| crystal | space group | system | functional | remark | result |
|---|---|---|---|---|---|
| TaVCSe2 | P3m1 | nanosheet, number of layers: 1 | r2SCAN+rVV10 | - | density of electronic states g(E) within roughly 0.2 eV on either side of the Fermi level 0.214 states/eV per atom |
| MoSeTe | P6_3mc | neutral vacancy on the Te sublattice (VTe), supercell size: 24 atoms, reference: pure elements | HSE | doubtful: it includes the strain energy of another functional's geometry | defect formation enthalpy ΔHf 2.71 eV |
| Pt2RhTi3 | - | film with its surfaces parallel to the (110) planes, thickness ≈ 8 Å, indexed as {110} in the underlying tetragonal cell, Ni substituted for the outermost Pt | GGA-PBEsol | - | mean nearest-neighbor separation 2.558 Å; out-of-plane distance between the outermost atoms 6.064 Å; minimum distance d_min from a substitution site to any atom in the rest of the slab 2.486 Å |
| Co3Ir4Ru | P4/mmm | - | GGA-PBEsol | - | formation energy per atom 0.02 eV/atom |
| Ru2OsP12 | P1 | - | r2SCAN+rVV10 | doubtful: it includes the strain energy of another functional's geometry | OsP4–RuP4 mixing energy (P-1 endmembers as reference) 0.621 meV per atom |
| Ca2NCl | P63/mmc | (11-20) surface, 3.6 Å film | GGA-PBEsol | - | electron affinity χ 1.62 eV |
| GaZnMg | P-6m2 | - | r²SCAN | - | density of electronic states g(E) within roughly 0.4 eV on either side of the Fermi level 0.275 states/eV per atom |
| NbBSe | R-3m | nanosheet, number of layers: 1 | r2SCAN+D3(BJ) | - | energy of cleavage 0.49 J m-2 |
| alpha-AgGaO2 | R-3m | Pd substituting for Ga, 1 in 7 | MS1 | doubtful: it includes the strain energy of another functional's geometry | ΔE_sub 3.97 eV |
| H6AsNO4 | I-42d | W substituting for As, 1 in 4 | GGA-PBEsol | doubtful: it relaxed to a cell whose proportions differ from the given one's by over 8% | ΔE_sub -1.18 eV |
| Au3Nb13 | Pmmm | neutral interstitial C (C_i), Nb-rich limit, 32-atom supercell | HSE | doubtful: it includes the strain energy of another functional's geometry | defect formation enthalpy ΔHf 0.71 eV |
| TiO2 (titania) | I4/m | N on the O site (NO) (2-fold site), substituted fraction x = 1/24 | GGA-PBEsol | - | net spin magnetization integrated over the cell 1 Bohr magnetons; maximum local spin moment 0.507 Bohr magnetons |
| Ga2InAsSb2 | Cm | (010) surface, 8.6 Å thick film | DFT-LDA | - | ionization potential 4.76 eV |
| Cs2KMoBr4Cl2 | I4/mmm | - | HSE | doubtful: the cell and its end members may not have kept one structure | Cs2KMoBr6–Cs2KMoCl6 mixing energy (Fm-3m endmembers as reference) 2.114 meV per atom |
| AuRhMg2 | P4/mmm | (110) surface, 6.9 Å thick film | MS-B86bl | - | density of electronic states g(E) within roughly 0.2 eV on either side of the Fermi level 0.458 states/eV per atom |
| RuZr5 | C2/m | (100) surface, 20.5 Å thick film | GGA-PBEsol | - | surface formation energy 1.69 J m-2 |
| CaPt2GeSi | P4/nmm | (100) surface, 8.5 Å film | r2SCAN+SOC | - | surface formation energy 1.00 J m-2 |
| Sc2ZrIn | I-4m2 | - | GGA-PBEsol | - | formation energy per atom -0.28 eV/atom |
| WAgCu | - | (100) film, about 11 Å thick, with Ru for the outermost Ag | r²SCAN | - | density of electronic states g(E) within roughly 0.2 eV on either side of the Fermi level 0.631 states/eV per atom |
| Ni3CuSr2P4 | P-4m2 | neutral Ni on the P site (NiP) (site 2 of 3), supercell size: 30 atoms, reference: pure elements | r²SCAN | - | defect formation enthalpy ΔHf 1.27 eV |
| IrCo2Ga | F-43m | Mn substituting for Co (next to 4 Co and 4 Ir), 1 in 16 | PET-OMat-S (machine-learned potential) | - | ΔE_sub -0.80 eV |
| Zn4CaGe3 | P4/mmm | neutral vacancy on the Ge sublattice (VGe) (8-fold site), supercell size: 32 atoms, reference: pure elements | r2SCAN+D3(BJ) | doubtful | defect formation enthalpy ΔHf 0.37 eV |
| Co5Cr | C2/m | (100) surface, 11.0 Å thick film | GGA-PBEsol | doubtful | total magnetic moment per atom 0.81 Bohr magnetons per atom |
| ordered Hf0.75Zr0.25Se1.75Te0.25 | P3m1 | - | MS0 | - | density of electronic states g(E) within roughly 0.4 eV on either side of the Fermi level 0.167 states/eV per atom |